r2SCAN+rVV10 predicts that a neutral Pb-on-Ge antisite in PbGe2Br6 in R-3m (36-atom cell) has a mean outward NN displacement Δr around the defect of 0.167 Å.
r2SCAN gives the Ru<sub>Ni</sub> defect in L12 MnNi<sub>3</sub> (1 of 24 replaced) (remark: doubtful) a N(E) within ~0.4 eV of E<sub>F</sub> of 0.687 states/eV per atom, a near-E<sub>F</sub> spin polarization of -16.80 %, a total spin magnetic moment of the cell of 42.12 μB and a largest local magnetic moment (spin contribution) of 3.606 μB.
HSE06 gives Sr<sub>5</sub>SSe<sub>4</sub> in I4/mmm a calculated VBM–CBM gap of 3.12 eV.
r2SCAN+rVV10 gives the neutral v<sub>N</sub> defect (next to 2 Hf and 4 Zr) in HfZrCN in P4mm (48-atom host supercell, chemical potentials taken from the elemental phases) a formation energy E<sub>f</sub> of 3.92 eV.
r2SCAN predicts that the neutral Mg<sub>S</sub> defect (next to 3 Mg and 3 Pb) in MgPb<sub>3</sub>S<sub>4</sub> in R-3m (simulation box of 32 atoms) has a calculated widest gap in the density of states around E<sub>F</sub> of 0.331 eV and a calculated ε(lowest unoccupied) − ε(highest occupied) of 0.000 eV.
PBEsol gives AgAlS<sub>2</sub>O<sub>8</sub> in C2/m a volume per atom of 12.4 Å³ per atom.
PBEsol+DMFT predicts that the neutral v<sub>Sn</sub> defect in Sn<sub>2</sub>Cr<sub>3</sub>Se<sub>8</sub> in C2/m (simulation box of 26 atoms) has a maximum long-time d-shell magnetic moment in the paramagnetic phase of 3.324 μB and a max. instantaneous d moment of 3.544 μB.
r2SCAN gives Mg<sub>2</sub>CdS<sub>2</sub>Se in Cmc2<sub>1</sub> an electron effective mass of 0.24 m₀.